PBE+D3(BJ) predicts that Al2GaAs3 (I-4m2) has a mean atomic volume of 22.9 Å3/atom.
WC predicts that ZrSi3O8 (R3m) (at 1.5 GPa) has a calculated direct band gap of 4.916 eV.
PBEsol predicts that InGaO3 (R-3) (-0.8% uniaxial strain along [0001]) has an energy difference ΔE with respect to the unstrained lattice of 0.624 meV per atom and a uniaxial stress (tension positive) of -1.789 GPa.
PBEsol predicts that Au3Cu3Sn2 (Amm2) (+4.5% uniaxial strain along [100]) has a density of states N(E) averaged over approximately E_F ± 0.2 eV of 0.277 states/eV per atom and a uniaxial stress (tension positive) of 1.597 GPa.